| compound | functional | B-C distance in the transition state (breaking bond) [Å] | magnitude of the transition state's imaginary frequency (rigid slab) [cm-1] | net Bader charge on the adsorbate in the transition state [e] | zero-point correction to the forward barrier [eV] |
|---|---|---|---|---|---|
| splitting of surface-bound BC into surface-bound B and C atoms on (111)-oriented, Si-terminated CoSi₂ | rev-vdW-DF2 | 2.47 | 54 | -2.58 | -0.05 |